{"formula": "wurtzite AlN(0001) film sandwiched between two Al(111) electrodes under short-circuit boundary conditions", "case": "8 cation planes thick, fcc Al strained to fit the film, abrupt single-domain model, polarized from bottom to top, with one N vacancy in the layer of cation plane 7 from the bottom, one per 58 Å², neutral cell, planes counted from the interface that the polarization points away from", "xc": "r2SCAN+rVV10", "remark": "not checked against measurements; an electrode reconstructed", "defect-induced band-edge shift in cation plane 1 (referenced to EF) [eV]": -0.13, "defect-induced band-edge shift in cation plane 2 (referenced to EF) [eV]": -0.25, "defect-induced band-edge shift in cation plane 3 (referenced to EF) [eV]": -0.38, "defect-induced band-edge shift in cation plane 4 (referenced to EF) [eV]": -0.50, "defect-induced band-edge shift in cation plane 5 (referenced to EF) [eV]": -0.64, "defect-induced band-edge shift in cation plane 6 (referenced to EF) [eV]": -0.77}
{"formula": "hydroxylated (101) face of α-cristobalite SiO2 with 4.9 OH nm⁻² present as single silanols", "case": "band of the C-C stretch of CH bonded to two C and Hf (the lower in wavenumber of 2 such; one mode per cell) at the reacting site before the step O-Hf(C5H5)(OH)2* + H2O → O-Hf(OH)3* + CpH (earlier: HfCp(NMe2)3 binds at O-H and loses NMe2 as HNMe2, then H2O replaces the grafted group's NMe2 with OH, releasing HNMe2 (twice)), cell area 1.6 nm²", "xc": "r2SCAN+rVV10", "average length of the bonds undergoing the stretching vibration [Å]": 1.417, "longitudinal Cartesian force constant between the bonded atoms [eV/Å²]": 28.8}
{"formula": "fully passivated Ge(100)-2×1 with one SH on each dimer atom along one side of the row and one H on each along the other", "case": "band of the bend of SH bonded to Ge (2 modes per cell) at the reacting site after the step S-H* + Hf(NMe2)4 → S-Hf(NMe2)3* + HNMe2, cell area 1.3 nm²", "xc": "r2SCAN+rVV10", "remark": "the product may have lower forms", "position of the band's lowest-lying mode in the harmonic approximation [cm⁻¹]": 730, "harmonic wave number of the uppermost mode in the band [cm⁻¹]": 764}
{"formula": "silicon (Si)", "case": "boron-manganese pair (B_Si–Mn_i), charge 0, Cs but nearly C3v symmetry, local vibrational mode: the 2nd highest of 3", "xc": "r2SCAN meta-GGA", "remark": "less sure, as it changed much in a smaller cell", "harm. freq. [cm⁻¹]": 534, "harmonic vibrational frequency with the defect's ¹¹B replaced by ¹⁰B [cm⁻¹]": 552, "ω_harm (²⁸Si → ³⁰Si at one Si 2.13 Å from defect B) [cm⁻¹]": 532}
{"formula": "IGZO (InGaZnO4)", "sg": "P2/m", "case": "nitrogen-zinc pair (NO–ZnGa), cations ordered, O site, first shell of 2 Ga + 2 Zn with mean distance 1.99 Å, m_tot = 2 μB at q = +2 and 1 μB at q = +1, metastable (not lowest-energy) state at q = +1", "xc": "r2SCAN meta-GGA", "remark": "one charge is never the lowest (negative U)", "offset ΔQ of the potential energy curve minima for charge states +2 and +1 [amu^½ Å]": 3.27, "max. atomic displacement, +2/+1 [Å]": 0.20}
{"formula": "B interstitial at the (103)[010] symmetric tilt GB in C11b WSi2", "case": "most favorable interstitial site, 1 solute per 1.00 nm² of boundary", "xc": "r2SCAN meta-GGA", "remark": "not checked against measurements", "energy change on segregation from an interstitial site in bulk WSi2 (negative if energetically favourable) [eV]": -1.44}
{"formula": "the gas-phase ligand exchange HfH2I2 + SiH4 → HfH3I + SiH3I", "xc": "r2SCAN-D4//ωB97X-D3(BJ)", "remark": "not checked against measurements", "ΔrH(298 K) [kJ/mol]": 130.6}
{"formula": "amorphous Hf0.5Zr0.5O2/amorphous SiO2 heterostructure", "case": "O vacancy (charge +2; 5.6 Å into the amorphous Hf0.5Zr0.5O2 from the interface; nearest its centre are Zr at 2.0 Å, O at 2.1 Å and O at 2.1 Å) in a stack", "xc": "PBEsol on HSE06 geometries", "remark": "atoms' shifts narrowly missed their lab check; one small model of the interface; includes a wider rearrangement of the stack", "initial-state Zr 3d binding energy shift due to the defect, for a single atom 2.0 Å from the defect centre [eV]": 0.43, "initial-state contribution to the defect-induced O 1s binding-energy shift ΔEB of an individual atom 2.1 Å from the defect center (algebraically lower of 2 distinct shifts at that distance) [eV]": 0.37, "defect-induced chemical shift of the oxygen 1s binding energy (initial state, one atom, higher-valued of 2 environments at 2.1 Å from the defect centre) [eV]": 0.43, "initial-state Zr 3d binding energy shift due to the defect, for a single atom 2.2 Å from the defect centre [eV]": 0.47, "initial-state O 1s binding energy shift due to the defect, for a single atom 2.5 Å from the defect centre [eV]": 0.31, "initial-state O 1s binding energy shift due to the defect, for a single atom 2.6 Å from the defect centre [eV]": 0.24}
{"formula": "diffusion of the pair of substitutional Mg and a vacancy on Al sites along the Σ5 (210)[001] symmetric tilt grain boundary in L12 Al3Sc", "xc": "DFT (PBEsol)", "remark": "not checked against measurements", "Em along [001] [eV]": 0.78, "Em along [1-20] [eV]": 1.10, "lowest-direction migration energy relative to bulk [eV]": -0.24, "migration barrier in the easiest direction minus the bulk's, plus the segregation energy [eV]": -1.37}
{"formula": "one rhodium atom incorporated at the ruthenium lattice site 2.2 Å below the ruthenium/silicon-terminated (110) surface of RuSi with the CsCl-type structure", "xc": "rev-vdW-DF2", "perpendicular height of rhodium measured from the outermost atoms of the clean surface [Å]": -2.22, "Δr(Rh) relative to the lattice site [Å]": 0.01, "nearest Rh–Si separation [Å]": 2.50, "nearest Rh–Ru separation [Å]": 2.88, "AIM atomic charge q_Rh [e]": -0.73, "maximum host-atom displacement Δr_max [Å]": 0.08}
{"formula": "Ru(0001), with a quarter layer of O in hcp hollows (2×2)", "case": "Ni atom (bonded to 4 C, and to 3 Ru of the surface) of intact adsorbed NiCp2, coverage 0.99 per nm²", "xc": "r2SCAN on r2SCAN+rVV10 geometries", "remark": "partly dissociated, with a bond stretched by over 18%", "ground-state q_Bader(Ni) [e]": 0.36, "Bader charge of Ni with the core hole (hole charge included) [e]": 0.44, "number of electrons gained by the adsorbate on core-hole formation from Bader analysis, which overestimates the charge transfer": 0.94}
{"formula": "α-aluminum oxide", "case": "zirconium-for-aluminum substitution (ZrAl), N↑ − N↓ equivalent to 0 μB at q = +1 and 1 μB at q = 0", "xc": "r2SCAN meta-GGA", "remark": "such values missed their lab check", "photoluminescence linewidth at 0 K for recombination of a valence-band hole with the defect in charge state 0 [eV]": 0.72}
{"formula": "C(100)-(2×1):H diamond with one H per dimer C", "case": "etch step (*C)2(*CH)CH + HF(g) → (*C)2(*CH)CF + H2(g) (HF replacing H), 1.01 nm² surface cell", "xc": "HSE06-D3(BJ)//r2SCAN+rVV10", "remark": "not checked against measurements", "reactant adsorption energy (negative if bound) [eV]": -0.14, "energy of reaction for infinitely separated reactants and products [eV]": 0.81, "E(adsorbed products) − E(separated reactants) [eV]": 0.75, "energy required to desorb the volatile reaction product [eV]": 0.06}
{"formula": "CHOH adsorbed on Mo(110) precovered with 1.1 PhMe per nm²", "case": "surface cell area 1.75 nm²", "xc": "rev-vdW-DF2", "remark": "this method missed its lab check on clean surfaces", "formation energy relative to CH4(g), H2O(g) and H2(g) [eV]": 1.08}
{"formula": "one Ti atom on free-standing pristine monolayer 1H-MoSe2", "xc": "rev-vdW-DF2 on r2SCAN+rVV10 geometries", "remark": "not checked against measurements; the saddle is unconfirmed; the highest hop lies on one face, not in the crossing; assumes that the spin changes freely; a lower state that displaces an atom of the sheet isn't counted", "penetration barrier through the sheet from the most stable site [eV]": 1.02}
{"formula": "amorphous multicomponent oxide with In, Ga and Zn cations in a mole ratio of 1:3:6", "case": "Zn atom (bonded to 4 O; 3.70 Å from the defect) at an O vacancy (charge +2; the missing O was bonded to 2 Ga and 2 Zn; nearest metals Zn at 2.1 Å, Ga at 2.5 Å, Zn at 2.5 Å, Ga at 3.3 Å and Ga at 3.3 Å)", "xc": "HSE06 on r2SCAN geometries", "remark": "such values missed their lab check; a learned potential made the glass; includes a lasting rearrangement of the glass", "⁶⁷Zn quadrupolar coupling constant C_Q [MHz]": 14.5}
{"formula": "W(110), with half a layer of O in threefold hollows (2×1), after adsorbing 7.1 F per nm²", "case": "reaction F(g) → F(surface), 1.13 nm² cell", "xc": "RPBE//r2SCAN+rVV10", "remark": "r2SCAN+rVV10 missed its lab check; a rebuilt layer, which a real surface needn't reach", "mean energy of reaction for building up this coverage from zero [eV]": -4.17}
{"formula": "hydroxylated monoclinic HfO2(-111) slab carrying 2.3 bridging and 2.3 terminal OH groups per square nanometer", "case": "band of the bend of OH bonded to Ga and Hf (mixed with the rock of CH3 bonded to C; the higher in wavenumber of 2 such; one mode per cell) at the reacting site after the step O-H* + GaEt3 → O-GaEt2* + C2H6, cell area 1.3 nm²", "xc": "rev-vdW-DF2", "remark": "not checked against measurements; the product may have lower forms", "IR intensity per cell from the dynamic dipole normal to the surface [km/mol]": 17}
{"formula": "a 2-atom Bi cluster on monolayer WS2", "case": "lowest flat-lying form", "xc": "r2SCAN+rVV10", "minimum intra-cluster Bi-Bi bond length [Å]": 2.67, "shortest bond length to surface S [Å]": 3.59, "net atomic charge summed over the cluster, Bader method [e]": 0.11, "Hirshfeld-partitioned net spin moment on the supported cluster [Bohr magnetons]": 0.0, "E_adh, frozen free-cluster reference (positive = bound) [eV]": 0.39}
{"formula": "wurtzite AlN", "sg": "P63mc", "case": "B on Al's site next to Hf on Al's site, charge 0, spin 1/2, about C1 symmetry, nucleus: B with 4 N at 1.58 to 1.71 Å, part of the defect, 3.16 Å from the atom with the most spin", "xc": "HSE06 hybrid DFT", "remark": "in a test radical the isotropic part was over 25% off the all-electron value", "A(¹¹B) principal value (smallest in magnitude) [MHz]": 51.6, "middle ¹¹B hyperfine tensor eigenvalue (ordered by magnitude) [MHz]": 51.7, "largest-magnitude principal value of the ¹¹B hyperfine tensor [MHz]": 60.2, "core-polarization correction to the ¹¹B Fermi-contact hyperfine coupling [MHz]": -1.91}
{"formula": "HZO (HfZrO4)", "sg": "Pc", "case": "carbon-silicon pair (CO–SiHf), polar orthorhombic phase, Hf and Zr in alternate (001) planes, charge -1, spin 1/2, on the O site with 2 Hf and 2 Zr at a mean 2.19 Å, about C1 symmetry, nucleus: Si with 3 O at 1.67 to 1.74 Å and 1 C at 1.87 Å, part of the defect, 1.87 Å from the atom with the most spin", "xc": "HSE06 hybrid DFT", "remark": "this charge is never the stable one", "local spin population from Voronoi analysis [electrons]": 0.001, "integrated s spin density inside the atomic PAW sphere [electrons]": -0.005, "Np↑ − Np↓ in the atom's PAW sphere [electrons]": -0.005, "d-orbital spin population in the atom's PAW sphere [electrons]": 0.004}
{"formula": "interstitial oxygen near the interface between amorphous HfO2 and the underlying amorphous InGaZn4O7", "case": "position 0.1 Å into a-InGaZn4O7 from interface 2, 2 O nearest neighbours at charge +2, 1 Ga + 1 Hf + 1 Zn nearest neighbours at charge -2", "xc": "HISS", "remark": "one site in one model; not converged with the cell's size; the same calculation in HSE06 missed its lab check", "(0/-2) charge transition level above the VBM of amorphous InGaZn4O7 [eV]": 2.28}
{"formula": "the third transition state in the aqueous cleavage of the Si-O bond of Si(NH2)(OH)2-OSiH3 (a cluster model of silicon oxynitride) by HO2⁻ (keeping its O-O bond)", "case": "3 further explicit waters, etchant at 1 mol/L, associative path; at this point: Si-O forms", "xc": "ωB97M-V/SMD//B3LYP-D4", "Wiberg bond order (WBO) of the silicon–oxygen bond to the leaving group": 0.62, "central Si atomic charge (IAO) [e]": 1.82, "IAO atomic charge on the departing O atom [e]": -1.04, "bond order (Wiberg) of the nascent Si–O bond": 0.13}
{"formula": "β-Si3N4(0001) with 6.0 Si-H and 6.0 NH per nm²", "case": "O atom (in HO2; bonded to O, and to Si of the surface) of reacted O2 (turned into HO2 (with H from the slab, on Si)), surface coverage 0.67 nm⁻²", "xc": "HSE06 ΔSCF on r2SCAN+rVV10 geometries", "remark": "its lab check passed, but had no case like this; other products may be lower; less sure, as electrons probably drifted into a level that the hole pulls down", "EB(O 1s) (adsorbate-free surface E_vac = 0, calibrated to one experimental line) [eV]": 537.33}
{"formula": "adsorbate-free rutile SnO2(110)", "case": "etch step *SnBr + HBr(g) → *SnBr-Br + H (on 1 O) (HBr splitting its H-Br bond; once the site has reacted with 1 HBr), 1.29 nm² surface cell", "xc": "RPBE//r2SCAN+rVV10", "remark": "not checked against measurements; a higher saddle may lie on the way; sensitive to the slab's thickness; the saddle covers only a later part of the step", "ΔE‡ relative to the adsorbed reactants [eV]": 0.31, "TS energy relative to isolated reactants [eV]": 0.58, "overall energy barrier (largest rise from any state to a later one) [eV]": 0.58}
{"formula": "the reaction Ir(hfac)(CO)2* → Ir(CO)2* + hfac* on Ir(211) precovered with 5.5 CH3 per nm²", "case": "1.82 nm² cell, hfac: hexafluoroacetylacetonate", "xc": "optB88-vdW//rev-vdW-DF2", "remark": "the same calculation in rev-vdW-DF2 missed its lab check on clean surfaces' barriers", "barrier height from the adsorbed reactant to the transition state [eV]": 0.46, "apparent activation energy relative to the gas-phase reactant [eV]": -2.25, "change in apparent activation energy relative to the clean surface, both measured from the gas phase [eV]": 1.62}
{"formula": "bare monoclinic ZrO2(-111)", "case": "ordered monolayer of the thiol C4H10S (R-SH → RS* + H*, R = butyl, H* on a surface anion), 4.51 molecules per nm², 2 per cell", "xc": "rev-vdW-DF2", "remark": "this kind of calculation missed its lab check; such tilts were far too large; protons moved, so the layer isn't quite the equation's product", "average chain tilt angle with respect to the surface normal [°]": 19.5}
{"formula": "antiparallel bilayer made of MgCl2 lying on PtSe2, stacked midway between the AbC AcB and AbC BaC configurations", "case": "stacking order: bottom → top, anions: uppercase, in-plane lattices: strained to match", "xc": "optB86b-vdW", "remark": "not checked against measurements; sensitive to the choice of valence shells", "stacking energy with respect to AbC AcB [meV per unit cell]": 11.18, "vertical separation between the closest atomic planes of neighboring layers [Å]": 3.270}
{"formula": "otherwise adsorbate-free AlAs(110) surface", "case": "reaction C(CH3)3* → H* + CH2C(CH3)2(g) (β-hydride elimination; the group's β H atom goes to the Al atom that bore the alkyl) at two bonded surface atoms (Al-C(CH3)3 and bare As), 1.36 nm² surface cell", "xc": "rev-vdW-DF2//r2SCAN+rVV10", "remark": "not checked against measurements; a lower path may exist; the saddle covers only part of the step", "reaction barrier [eV]": 1.09, "activation energy of the reverse reaction starting from the adsorbed products [eV]": 0.34}
{"formula": "GeO2/Ge(001) interface with a nearby oxygen vacancy", "case": "at a depth of 0.4 Å in amorphous GeO2 from interface 1", "xc": "HSE06 hybrid DFT", "remark": "one site in one model; a metastable level; this method missed its lab check", "defect level (-1/-2) above EV of germanium [eV]": 0.56}
{"formula": "cubic zinc sulphide", "case": "aluminum interstitial defect (Al_i), at the global minimum of its migration energy profile", "xc": "r2SCAN meta-GGA", "remark": "a rival form or path lies close; not checked against measurements", "lowest eigenvalue of the elastic dipole tensor in charge state +1, with the Fermi level at the VBM (positive for lattice expansion) [eV]": 6.8, "intermediate principal double-force moment of the defect (elastic dipole, positive = expansive), charge +1, Fermi level at the top of the valence band [eV]": 11.6, "largest principal elastic dipole component, q = +1, Fermi level referenced to and set at the VBM (positive sign for lattice dilation) [eV]": 11.6}
{"formula": "the reaction CoH(PF3)4* → CoH(PF3)3* + PF3* on Co/Si-terminated CoSi(100) precovered with 14.1 Si per nm²", "case": "1.56 nm² cell", "xc": "optB88-vdW//rev-vdW-DF2", "remark": "the same calculation in rev-vdW-DF2 missed its lab check on clean surfaces' barriers; the clean surface's value is doubtful", "change in apparent activation energy relative to the clean surface, both measured from the gas phase [eV]": 0.84}